DFT results

formula  case  theory  remark  harmonic wavenumber [cm-1]
α-cristobalite SiO2(101) with 4.9 single silanols per nm²  gain peak (mostly the Si-O stretch of O bonded to Al and Si) in the infrared difference spectrum (after less before, reacting groups only, field normal to the surface, 20 cm-1 line width) of the step Al-O-H* + HfCl4 → Al-O-HfCl3* + HCl (earlier: AlMe3 monomer binds at O-H and loses Me as CH4, then H2O replaces the grafted group's Me with OH, releasing CH4 (twice)), 1.6 nm² cell  r2SCAN+rVV10  such values missed their lab check in r2SCAN+rVV10; the product may have lower forms  1128